Crystal & Space group & Method & Result \\
\hline
Sb2TeSe2 & R3m & r2SCAN with spin-orbit coupling & spin splitting at the valence edge in r2SCAN 112 meV; spin splitting at the conduction edge in r2SCAN 318 meV; linear coefficient of the conduction edge's spin splitting in r2SCAN 3.66 eV Å; share of Rashba's pattern in the conduction edge's spins in r2SCAN 100 %; share of the conduction edge's spins on one axis in r2SCAN 50 % \\
NaTlS3 & Cmc21 & r2SCAN with spin-orbit coupling & spin splitting at the valence edge in r2SCAN 20 meV; spin splitting at the conduction edge in r2SCAN 211 meV; valley splitting of the valence edge in r2SCAN 20 meV \\